{"formula": "HfTaV2Ge2", "sg": "P4mm", "xc": "PBEsol+DMFT", "calculated band gap [eV]": 0.00}
{"formula": "trigonal Se", "sg": "P3121", "case": "+0.75% shear strain between [0001] and [1-100]", "xc": "HSE06+D3", "mean distance to the nearest neighbour [Å]": 2.349, "shortest distance from Se to its first shell of neighbours [Å]": 2.348, "longest distance from Se to its first shell of neighbours [Å]": 2.349}
{"formula": "tetragonal Cu6Fe2ZrS8", "sg": "P-4m2, #115", "xc": "r2SCAN meta-GGA", "remark": "not the ground state", "density [g/cm³]": 4.565, "mean distance to the nearest neighbour [Å]": 2.298, "lattice constant a [Å]": 7.606, "lattice constant c [Å]": 5.287, "mean distance from the Zr site to its 4 nearest neighbours [Å]": 2.433}
{"formula": "tetragonal AuPbSeF", "sg": "P4/nmm, #129", "xc": "DFT (PBEsol)", "formation energy [eV per atom]": -0.90}